DFT results

crystal  space group  case  method  mean radial shift ⟨Δr⟩ of the defect's first neighbours (negative if inward) [Å]  maximum atomic displacement in the host lattice [Å]
Ba5GaSi2  I4/mcm  Va_Ba⁰ defect (13-fold site), 32-atom simulation cell  r²SCAN  -0.098  1.080
B4P2AsSb  Pmm2  B_P⁰ defect, 32-atom simulation cell  r²SCAN  -0.157  0.201
NiSe2V2O10  P-1  Va_Se⁰ defect, 30-atom simulation cell  GGA-PBEsol  -0.219  0.967
Ag12Zn3Ga  P4/mmm  Va_Ag⁰ defect (site 1 of 5), 32-atom simulation cell  r²SCAN  -0.058  0.096
ordered PbS0.75Se0.25  P-1  Va_S⁰ defect (site 2 of 2), 32-atom simulation cell  r²SCAN  -0.043  0.078
ordered NbAs0.25P0.75  Pc  As_P⁰ defect (site 1 of 3), 32-atom simulation cell  r²SCAN  0.041  0.045
AuInCr4S8  F-43m  Va_Cr⁰ defect, 28-atom simulation cell  r²SCAN  0.085  0.197
Ti3Ag3S8  R-3m  neutral Ti-on-Ag antisite (4-fold site), 28-atom cell  r²SCAN  -0.166  0.172
Hf3Ti2S2Se8  P3m1  neutral Hf vacancy (site 3 of 3), 45-atom cell  r²SCAN+D3(BJ)  0.419  0.867
NiCo2O4  I41/amd  Va_O⁰ defect, 28-atom simulation cell  r²SCAN  -0.101  0.239
ordered PtS0.8Se0.6Te0.6  P3m1  Te_S⁰ defect (site 3 of 4), 45-atom simulation cell  r²SCAN+D3(BJ)  0.100  0.153
Sc6InS4  P21/m  neutral In-on-S antisite (site 2 of 2), 44-atom cell  r²SCAN  0.140  0.204